First-principles data

- CrMoCN (11-20) (space group #187), 6.9 Å film: PBEsol (remark: doubtful) mean nearest-neighbor separation 1.976 angstrom, z_max − z_min of the slab's atomic positions 5.357 angstrom, minimum interatomic distance 1.863 angstrom
- ordered Sc₀.₅In₀.₅N, (11-20) surface slab, about 7 Å thick, with Al for the outermost Sc: PBE mean nearest-neighbor separation 1.958 angstrom, thickness between the outermost atoms 5.253 angstrom, nearest-neighbor distance between a substituted site and the rest of the film 1.813 angstrom
- Sr₂CuO₄ (001) (space group #139), 18.3 Å film: r2SCAN mean nearest-neighbor separation 2.094 angstrom, z_max − z_min of the slab's atomic positions 16.15 angstrom, minimum interatomic distance 1.918 angstrom
- In₂AlAs₃ (100) (space group #119), 4.2 Å film: PBEsol mean nearest-neighbor separation 2.506 angstrom, z_max − z_min of the slab's atomic positions 2.820 angstrom, minimum interatomic distance 2.401 angstrom
- LiRuGa2 (space group Fm-3m), (110) surface, 8.6 Å film: PBE mean nearest-neighbor separation 2.576 angstrom, z_max − z_min of the slab's atomic positions 6.729 angstrom, minimum interatomic distance 2.527 angstrom
- HfZr₂Se₅Te (space group #8), two-dimensional crystal, 1 layer: PBE+D3(BJ) mean nearest-neighbor separation 2.694 angstrom, thickness between the outermost atoms 3.495 angstrom, cell parameter a 3.756 angstrom, cell length b 19.60 angstrom
- NiHgAl₄ (11-20) (space group #166), 6.2 Å film: PBEsol mean nearest-neighbor separation 2.443 angstrom, z_max − z_min of the slab's atomic positions 4.532 angstrom, minimum interatomic distance 2.365 angstrom
- dicobalt germanide (Co₂Ge) (space group #62), (010) surface, 5.7 Å film: PBEsol mean nearest-neighbor separation 2.379 angstrom, z_max − z_min of the slab's atomic positions 4.229 angstrom, minimum interatomic distance 2.364 angstrom
- Sn2S3Te (space group Imm2), (110) surface, 5.4 Å film: PBE mean nearest-neighbor separation 2.560 angstrom, z_max − z_min of the slab's atomic positions 3.407 angstrom, minimum interatomic distance 2.438 angstrom
- InBAlAs₃ (100) (space group #44), 5.7 Å film: PBEsol mean nearest-neighbor separation 2.311 angstrom, z_max − z_min of the slab's atomic positions 4.745 angstrom, minimum interatomic distance 2.036 angstrom
- AgInBi (100) (space group #44), 8.0 Å film: PBEsol mean nearest-neighbor separation 2.866 angstrom, z_max − z_min of the slab's atomic positions 7.263 angstrom, minimum interatomic distance 2.691 angstrom
- theta-Al₂Cu (101) (space group #140), 5.7 Å film: PBE mean nearest-neighbor separation 2.490 angstrom, z_max − z_min of the slab's atomic positions 4.266 angstrom, minimum interatomic distance 2.430 angstrom